EAM (force field) gives the (001) facet of face-centered cubic elemental silver (d_slab = 16.0 Å) a specific surface energy of 0.98 J/m2. Experimentally, Ag (Fm-3m) has a mean surface energy of 1.12 J/m² (polycrystal). PBE predicts that the (11-20) surface of Hg2SSe (P3m1) (4.3 Å film) (remark: doubtful: it includes the strain energy of another functional's geometry) has a specific surface energy of 0.08 J/m2.